DFT results

Task: estimate the r2SCAN on HSE06 geometries result for a Cu_{Ga} center in beta-gallium oxide in #12 (charge 0, spin 1, on the Ga site with 6 O at a mean 2.00 Å, about Cs symmetry, nucleus: O with 2 Ga at 1.84 to 1.94 Å and 1 Cu at 1.97 Å, 1.97 Å from the atom with the most spin, mean of 2 alike) (remark: in a test radical the isotropic part was over 25% off the all-electron value).
Answer: isotropic ¹⁷O hyperfine coupling a -33.0 MHz and axial ¹⁷O hyperfine coupling b (A∥ = a + 2b) -15.1 MHz